Simulation summary

[PBEsol on r2SCAN+rVV10 geometries] I41/amd TiO2 (anatase) as a freestanding (101) slab 6 cation layers thick, 2×1 cell with bare faces: 2 Sm substituted for Ti, 1 V_O, 39 Å² cell, dopant layer = 2nd cation layer from the surface (remark: not checked against measurements): solution energy (taking up bixbyite Sm2O3 and giving off rutile TiO2) = 0.687 eV per Sm, doping-induced change in the vacuum level difference (dopant-side surface minus opposite surface) = -0.54 eV
[r2SCAN on r2SCAN+rVV10 geometries] freestanding (001)-oriented monoclinic ZrO2 (P21/c) thin film with a thickness of 6 cation layers, 2×1 cell, bare, 2 Sm and 1 V_O per 54 Å² cell with Sm substituted for Zr, dopants in the middle layers (remark: not checked against measurements; the doped film is only metastable; includes a rearrangement of a face): samarium dissolution energy (bixbyite Sm2O3 in, monoclinic ZrO2 out) = 0.352 eV per Sm, absolute value of the change in the vacuum potential jump on dopant incorporation = 0.58 eV